With ωB97M-V/SMD//B3LYP-D4 with 12 explicit outer waters and a learned potential's vibrations, we obtain for the aqueous conversion of [Hf(C3H4O3)(OH)2(H2O)3] (pentagonal bipyramidal, singlet, ligand bound by 1 alcohol O and 1 carboxyl O) to [Hf(C3H5O3)(OH)3(H2O)] (octahedral, singlet, ligand bound by 1 alcohol OH and 1 carboxyl O, protonated at coordinated alcohol O) (balanced by liquid water; ligand, in any protonation state: L-lactate) (remark: not checked against measurements; unsure by about 10 kJ/mol) a standard free energy change ΔG° at 25 °C of 15.0 kJ mol⁻¹.

Calculations on w-AlN:(Si,C) with Si substituting 2.08% of cations and C substituting 2.08% of anions (fully relaxed, single Al$_{47}$SiCN$_{47}$ SQS, single domain) with DFT (r2SCAN) (remark: not checked against measurements) yield a stiffness coefficient C11 of 408 GPa, a stiffness coefficient C12 of 137 GPa, a stiffness coefficient C13 of 104 GPa, a stiffness coefficient C33 of 384 GPa and a stiffness coefficient C44 of 123 GPa.

Calculations on gaseous FeBr2(CO)4⁺ (doublet, cation of: dibromotetracarbonyliron) with ωB97X-D3(BJ) yield a lowest CO ligand spin population (Hirshfeld) of 0.00 and a maximum Hirshfeld spin on an individual carbonyl ligand of 0.01.

With r²SCAN+rVV10, we obtain for cation-deficient wurtzite AlN with 2.08% of cation sites vacant to compensate O on 6.25% of anion sites ((0001) film, biaxial misfit strain +3%, Al$_{47}$N$_{45}$O$_3$ computational cell) (remark: not checked against measurements) a static relative permittivity ε$_r$ normal to c at constant strain of 8.07 and a static dielectric constant parallel to c at constant strain, ε$_∥$^S of 10.18.

With hybrid DFT (HSE06), we obtain for a Ga DB (As_2O back-bonded) near Al$_2$O$_3$/In$_{0.5}$Ga$_{0.5}$As(001) with cation termination (0.5 Å into the In0.5Ga0.5As from interface 1, the upper cation-terminated (001) face of In0.5Ga0.5As against Al2O3, total charge 0, reaction: Ga-H → bare Ga + H in a nearby bond) (remark: one path at one site in one model; the bonds that change differ from those named; the products have a lower arrangement; not checked against measurements) an activation energy for the reverse reaction, E$_a$,r of 0.46 eV and an energy of reaction (final minus initial state) of 1.32 eV.

Calculations on Hf(OMe)4 adsorbed on Si(100)-(2×1), with one Cl on each dimer atom (coverage 0.85 × 10¹⁴ cm⁻², molecular state) with r²SCAN+rVV10 (remark: at best metastable, as a reacted form is lower in r2SCAN+rVV10) yield an adsorbate charge state from Bader charge analysis (net charge, electron gain negative) of 0.00 e and a ΔE$_{vac}$ on adsorption of -0.37 eV.

With r²SCAN on r²SCAN+rVV10 geometries, we obtain for a C atom (bonded to H, 2 C and Mg; one of 4 alike) of intact adsorbed MgCp2 on bare RuAl(110) surface (surface coverage 1.00 nm⁻²) (remark: partly dissociated, with a bond stretched by over 18%; at best metastable, as a reacted form is lower) a Bader charge on C in the ground state of -0.22 e, a C Bader charge (core-hole state, incl. hole charge) of -1.32 e and a ΔN$_{Bader}$ of the adsorbate (core-hole state minus ground state, overestimates charge transfer) of 0.72.

Calculations on the dissociation of InCl(OH$_2$) into In(OH$_2$) and Cl in the gas phase with B2GP-PLYP-D3(BJ)//ωB97X-D3(BJ) (remark: not checked against measurements) yield a D_0 of 4.62 eV.